DFT results

Q: What does optB86b-vdW on r2SCAN geometries give for Ag migration by the vacancy mechanism in TiC in Fm-3m (on C's site, paired with a vacancy of C) (remark: not checked against measurements; activation energies built on it missed their lab check)?
A: The migration barrier (in all three dimensions) is 3.04 eV and the top of the highest hop in which the guest moves (above the lowest guest-vacancy pair) is 1.74 eV.